DFT results

| Formula | Case | Functional | Remark | Result |
|---|---|---|---|---|
| a free-standing (001) film of 2 cation layers cut from tetragonal (P42/nmc) ZrO2 | indexed on a 3.6 × 3.6 × 5.2 Å cell, in-plane lattice relaxed, with areas as cut, bare | one-shot HSE06 on r2SCAN+rVV10 orbitals and geometries | not checked against measurements | surface energy (mean of both faces) 0.59 J/m²; energy relative to the bulk monoclinic (P21/c) phase 570.5 meV per cation; energy of the crystal that it was cut from relative to the bulk monoclinic (P21/c) phase 96.6 meV per cation |
| unsupported 6-cation-layer HfO2 (100) slab cleaved from the monoclinic P21/c phase | surface loading of 1 HCl for every 27 Å² of each face | r2SCAN+rVV10 | not checked against measurements | surface energy (mean of both faces, relative to the crystal and free HCl at 0 K) 0.90 J/m²; energy relative to the bulk monoclinic (P21/c) phase and free HCl at 0 K 255.6 meV per cation; energy change from the bare film (per HCl taken up, negative if favorable) -2.205 eV |
| unsupported 8-cation-layer Hf0.5Zr0.5O2 (011) slab cleaved from the monoclinic P21/c phase | Hf/Zr/Hf/Zr plane sequence, 3 substitutional NH on O sites per side per 38 Å² cell | LDA on r2SCAN+rVV10 geometries | not checked against measurements | surface energy (mean of both faces, relative to the crystal and free NH3 and H2O at 0 K) 2.87 J/m²; energy relative to the bulk monoclinic (P21/c) phase and free NH3 and H2O at 0 K 842.8 meV per cation; energy change from the bare film (per O replaced by NH, taking up NH3 and giving off H2O, negative if favorable) 0.873 eV |